Computed values

| crystal | symmetry | case | functional | remark | result |
|---|---|---|---|---|---|
| B6Ca2O11 | P21/c | Ca_i, in the growth that favours it most | r²SCAN with HSE06 band edges | - | formation energy (charge +1, Fermi level at VBM) 0.12 eV |
| anatase TiO2 | I41/amd | C on O's site, in the growth that favours it most | r²SCAN with HSE06 band edges | further charges may be stable | formation energy (charge +4, Fermi level at VBM) -8.79 eV; formation energy (charge +2, Fermi level at VBM) -1.97 eV; formation energy (charge +1, Fermi level at VBM) 0.98 eV; formation energy (charge 0, Fermi level at VBM) 4.13 eV; formation energy (charge -1, Fermi level at VBM) 7.18 eV; formation energy (charge -2, Fermi level at VBM) 9.79 eV |
| ZnInGaO4 | R3m | Gd on Zn's site, in the growth that favours it most | r²SCAN with HSE06 band edges | further charges may be stable | formation energy (charge +1, Fermi level at VBM) -1.85 eV; formation energy (charge 0, Fermi level at VBM) 1.13 eV |
| barium tin oxide (Ba4Sn3O10) | I4/mmm | Ba_i, in the growth that favours it most | r²SCAN with HSE06 band edges | further charges may be stable | formation energy (charge +2, Fermi level at VBM) -0.52 eV; formation energy (charge +1, Fermi level at VBM) 2.54 eV; formation energy (charge 0, Fermi level at VBM) 5.66 eV |
| As2O6Sr | P-31m | C_O, in the growth that favours it most | r²SCAN with HSE06 band edges | further charges may be stable | formation energy (charge +2, Fermi level at VBM) -0.13 eV |
| benitoite-type BaO9Si3Sn | - | Cr_Sn, in the growth that favours it most | r²SCAN with HSE06 band edges | - | formation energy (charge +2, Fermi level at VBM) -0.78 eV; formation energy (charge +1, Fermi level at VBM) -0.40 eV; formation energy (charge 0, Fermi level at VBM) 0.82 eV |
| vanadium oxide (V2O5) | Cc | Mo_V, site 4a at 0.2 0.27 0.71, in the growth that favours it most | r²SCAN with HSE06 band edges | further charges may be stable | formation energy (charge +1, Fermi level at VBM) -2.37 eV |
| barium yttrium oxide (Ba3Y2O6) | I4/mmm | La_Ba, site 2a at 0 0 0, in the growth that favours it most | r²SCAN with HSE06 band edges | further charges may be stable | formation energy (charge +1, Fermi level at VBM) -3.66 eV |
| O9Si3SnSr | P-6c2 | Gd_Sr, in the growth that favours it most | r²SCAN with HSE06 band edges | - | formation energy (charge +1, Fermi level at VBM) -2.20 eV; formation energy (charge -1, Fermi level at VBM) 6.95 eV |
| hafnium zirconium oxide (HfZr3O8) | P1 | Nb_Zr, site 1a at 0.53 1.0 0.5, in the growth that favours it most | r²SCAN with HSE06 band edges | - | formation energy (charge +1, Fermi level at VBM) -3.46 eV; formation energy (charge 0, Fermi level at VBM) 0.50 eV; formation energy (charge -1, Fermi level at VBM) 4.89 eV |
| ilmenite-type LiNbO3 | - | Li_Nb, in the growth that favours it most | r²SCAN with HSE06 band edges | further charges may be stable | formation energy (charge -2, Fermi level at VBM) 10.87 eV; formation energy (charge -3, Fermi level at VBM) 12.97 eV; formation energy (charge -4, Fermi level at VBM) 15.08 eV |
| bismuth scandium sulfide (BiScS3) | P21/m | Pb_Bi, in the growth that favours it most | r²SCAN+rVV10 with HSE06 band edges | further charges may be stable | formation energy (charge +3, Fermi level at VBM) 1.18 eV |
| sillenite Bi12GeO20 | - | Al_Ge, in the growth that favours it most | r²SCAN with HSE06 band edges | - | formation energy (charge 0, Fermi level at VBM) 1.47 eV; formation energy (charge -1, Fermi level at VBM) 2.06 eV |
| Er2Ge2O7 | P41212 | Sb_Ge, in the growth that favours it most | r²SCAN with HSE06 band edges | further charges may be stable | formation energy (charge +1, Fermi level at VBM) -2.02 eV; formation energy (charge 0, Fermi level at VBM) 1.76 eV; formation energy (charge -1, Fermi level at VBM) 5.41 eV |
| Tl2GeSe3 | P-1 | Mn on Ge's site, in the growth that favours it most | r²SCAN+rVV10 with HSE06 band edges | - | formation energy (charge +3, Fermi level at VBM) 1.36 eV; formation energy (charge +1, Fermi level at VBM) 0.94 eV; formation energy (charge 0, Fermi level at VBM) 1.12 eV |
| cubic BaO3Sn | Pm-3m | H_i, in the growth that favours it most | r²SCAN with HSE06 band edges | - | formation energy (charge 0, Fermi level at VBM) 1.05 eV |
| BiITe | P21/m | Mn_Bi, in equilibrium with the phases into which the crystal would decompose | r²SCAN+rVV10 with HSE06 band edges | - | formation energy (charge +1, Fermi level at VBM) 0.64 eV; formation energy (charge 0, Fermi level at VBM) 0.99 eV |
| BaSb2O6 | P-31m | Co on Sb's site, in the growth that favours it most | r²SCAN with HSE06 band edges | further charges may be stable | formation energy (charge +2, Fermi level at VBM) 1.33 eV; formation energy (charge +1, Fermi level at VBM) 0.86 eV; formation energy (charge 0, Fermi level at VBM) 2.02 eV; formation energy (charge -1, Fermi level at VBM) 4.42 eV; formation energy (charge -2, Fermi level at VBM) 8.25 eV |
| wolframite-type O4WZn | - | Nb_W, in the growth that favours it most | r²SCAN with HSE06 band edges | - | formation energy (charge 0, Fermi level at VBM) 1.96 eV; formation energy (charge -1, Fermi level at VBM) 2.81 eV |
| AgO3P | P21/c | Cd_Ag, in the growth that favours it most | r²SCAN with HSE06 band edges | - | formation energy (charge +1, Fermi level at VBM) -0.63 eV |
| 2H-MoS2 | P63/mmc | Cr_i, in the growth that favours it most | r²SCAN+rVV10 with HSE06 band edges | further charges may be stable | formation energy (charge +2, Fermi level at VBM) 0.50 eV; formation energy (charge +1, Fermi level at VBM) 0.71 eV |
| Mg2InSbN4 | Pmn21 | Fe on Mg's site, in equilibrium with the phases into which the crystal would decompose | r²SCAN with HSE06 band edges | further charges may be stable | formation energy (charge +4, Fermi level at VBM) -0.35 eV; formation energy (charge +3, Fermi level at VBM) -0.84 eV; formation energy (charge +2, Fermi level at VBM) -1.04 eV; formation energy (charge +1, Fermi level at VBM) -0.91 eV |
| Li2O | Fm-3m | S on O's site, in the growth that favours it most | r²SCAN with HSE06 band edges | - | formation energy (charge +2, Fermi level at VBM) 1.39 eV |
| double perovskite Ba2InO6Sb | - | H_i, in the growth that favours it most | r²SCAN with HSE06 band edges | - | formation energy (charge 0, Fermi level at VBM) 1.18 eV |